Computed values

At the r²SCAN level, interstitial O at the Σ3 (111)[1-10] symmetric tilt grain boundary in CsCl-type NiAl (7.04 solute atoms per nm²) shows a shortest O-Ni distance of 1.97 Å, a shortest O-Al distance of 2.03 Å, a Bader charge of the O solute of -1.68 e and an expansion normal to the boundary, relative to the clean one of 0.11 Å.